## monoclinic La₈Bi₂AsP₃Te₂ (C2/m, #12)
r²SCAN+SOC results
remark: doubtful: it includes the strain energy of another functional's geometry
ΔH_mix relative to La₄BiAs₂Te (P2/m) and La₄BiP₂Te (P2/m): 0.579 meV atom⁻¹